Computed values

FeAl8Mo7O24 (Pm) by r2SCAN+U (remark: the magnetic order is undecided) => maximum on-site magnetic moment 3.94 μ_B, magnetisation μ_0M 0.20 T, energy of the lowest non-ferromagnetic order relative to the ferromagnetic state -61 meV per magnetic atom
Bi2CuO4 (P4/ncc) by r2SCAN+U => bulk modulus B 61 GPa